## PbAl2ZrO6 in P-3m1
TM results
ΔE_f: -2.59 eV per atom

## ZrNbMoP3 in R3, No. 146
DFT (PBEsol) results
ΔE_f: -1.05 eV per atom

## Hf2ZrRuN4 in P-6m2, No. 187
r2SCAN meta-GGA results
ΔE_f: -1.07 eV per atom

## Hf5Zr3S4 in Cm
DFT-LDA results
remark: doubtful: it includes the strain energy of another functional's geometry
ΔE_f: -1.23 eV per atom

## Nb2MoRu4Cu in P4/mmm, No. 123
HSE06 hybrid DFT results
ΔE_f: -0.20 eV per atom

## Ru3Ni2Al5 in P2/m, No. 10
HSE06 hybrid DFT results
ΔE_f: -0.89 eV per atom

## La2AgCu in Amm2
DFT (PBEsol) results
ΔE_f: -0.15 eV per atom

## Zr3TiIn2C2 in P3m1
r2SCAN meta-GGA results
ΔE_f: -0.83 eV per atom

## Sc2SiO5 in Cmc21, No. 36
DFT-LDA results
remark: doubtful: it includes the strain energy of another functional's geometry
ΔE_f: -3.60 eV per atom

## AlIn2As3 in P6322
MS1 results
ΔE_f: -0.04 eV per atom

## InAl3N2As2 in Cm, No. 8
DFT (PBEsol) results
ΔE_f: -0.41 eV per atom

## Na5LiO6 in R32
RPA@r2SCAN results
ΔE_f: -1.26 eV per atom

## MnAlSi in I4mm
BEEF-vdW results
ΔE_f: -0.41 eV per atom

## Ba2PdSe in R-3m, No. 166
DFT-LDA results
remark: doubtful: it includes the strain energy of another functional's geometry
ΔE_f: -1.14 eV per atom

## TaCu in Pmmn
SCAN+rVV10 results
remark: doubtful: it includes the strain energy of another functional's geometry
ΔE_f: 0.10 eV per atom

## Ag3Co3Se5S in Cm, No. 8
r2SCAN+rVV10 results
ΔE_f: -0.27 eV per atom